First-principles data

Calculations on KNb3O9Rb2 (P3m1) with r²SCANh (remark: doubtful: it includes the strain energy of another functional's geometry) yield a ΔE_mix vs. R3m KNbO3 and R3m RbNbO3 of 2.417 meV atom⁻¹.